DFT results

## Zn<sub>5</sub>MgO<sub>6</sub> (space group Cm)
DFT-PBE results
a-axis lattice constant: 17.06 Å
cell parameter along the b axis: 3.294 Å
c: 5.281 Å
β (conventional cell): 90.00 degrees

## rock-salt CsCl, S<sub>Cl</sub>, substituted fraction x = 1/16
DFT-PBEsol results
a-axis lattice constant: 6.893 Å
⟨d⟩ from the doped site to its 6 NNs: 3.474 Å
change in average atomic volume: 0.205 %